First-principles data

[DFT (r2SCAN)] LaYGa4 intermetallic (P6/mmm) (remark: metallic, and in good metals electrons carry most of the heat): bulk over shear modulus = 1.28, longitudinal sound speed = 5.02 km/s, transverse sound speed = 3.10 km/s, mean sound speed = 3.42 km/s, Debye temperature = 362 K, minimum lattice thermal conductivity = 0.79 W/(m K)
[DFT (r2SCAN)] LaCu2Al2 intermetallic (I4/mmm) (remark: metallic, and in good metals electrons carry most of the heat): bulk over shear modulus = 2.17, longitudinal sound speed = 5.04 km/s, transverse sound speed = 2.70 km/s, mean sound speed = 3.01 km/s, Debye temperature = 338 K, minimum lattice thermal conductivity = 0.83 W/(m K)
[DFT (r2SCAN)] Ca2In3Ga intermetallic (P3m1) (remark: metallic, and in good metals electrons carry most of the heat): bulk over shear modulus = 1.31, longitudinal sound speed = 4.20 km/s, transverse sound speed = 2.59 km/s, mean sound speed = 2.86 km/s, Debye temperature = 289 K, minimum lattice thermal conductivity = 0.60 W/(m K)
[DFT (r2SCAN)] ZrTiMo intermetallic (Imma) (remark: metallic, and in good metals electrons carry most of the heat): bulk over shear modulus = 3.99, longitudinal sound speed = 5.25 km/s, transverse sound speed = 2.28 km/s, mean sound speed = 2.57 km/s, Debye temperature = 290 K, minimum lattice thermal conductivity = 0.78 W/(m K)
[DFT (r2SCAN)] MnPt6Cu (Fm-3m) (remark: metallic, and in good metals electrons carry most of the heat): bulk over shear modulus = 2.82, longitudinal sound speed = 4.35 km/s, transverse sound speed = 2.13 km/s, mean sound speed = 2.39 km/s, Debye temperature = 291 K, minimum lattice thermal conductivity = 0.80 W/(m K)
[DFT (r2SCAN)] NiCuGa4 (I4/mcm) (remark: metallic, and in good metals electrons carry most of the heat): bulk over shear modulus = 3.70, longitudinal sound speed = 4.42 km/s, transverse sound speed = 1.97 km/s, mean sound speed = 2.22 km/s, Debye temperature = 271 K, minimum lattice thermal conductivity = 0.78 W/(m K)
[DFT (r2SCAN)] CaTeO3 (P21): bulk over shear modulus = 1.46, longitudinal sound speed = 3.68 km/s, transverse sound speed = 2.20 km/s, mean sound speed = 2.43 km/s, Debye temperature = 281 K, minimum lattice thermal conductivity = 0.67 W/(m K)
[r²SCAN+rVV10] Rb4CuAgAs2 (C2/m): bulk over shear modulus = 2.40, longitudinal sound speed = 2.81 km/s, transverse sound speed = 1.45 km/s, mean sound speed = 1.63 km/s, Debye temperature = 154 K, minimum lattice thermal conductivity = 0.32 W/(m K)